{"compound": "MnNbZn6", "space_group": "P4/mmm", "method": "GGA-PBEsol", "min. optical phonon freq. at Γ (imag. as negative) [cm⁻¹]": 121.8}
{"compound": "W2RuPt9", "space_group": "P4/mmm", "method": "GGA-PBEsol", "E_form [eV per atom]": -0.07}
{"compound": "Cs3TaS4", "space_group": "I-42m", "method": "GGA-PBEsol", "calculated E_g (direct) [eV]": 2.649}
{"compound": "CrCu3", "space_group": "Pm-3m", "method": "BEEF-vdW", "remark": "not the ground state; without LO-TO splitting", "ω_max(Γ) [cm⁻¹]": 241}